{"compound": "low-density amorphous InGaZnO4 (5.53 g/cm³)", "system": "Ga atom (bonded to 4 O; 3.36 Å from the defect) at interstitial H (charge -1; as H on metal; nearest metals Ga at 1.5 Å, Ga at 2.5 Å, Ga at 2.6 Å, Zn at 3.2 Å and Ga at 3.4 Å)", "method": "r²SCAN", "remark": "not checked against measurements; a learned potential made the glass; usually not the lowest form at this charge; includes a lasting rearrangement of the glass; without the cell's charged background, about 0.2 eV higher per unit of positive charge; with the core hole its sign may differ", "Ga 1s binding energy shift without final-state effects, relative to the Ga average in the defect-free film [eV]": 0.36, "initial-state contribution to the Ga 1s binding energy shift, referenced to the same atom with no defect present [eV]": 0.37}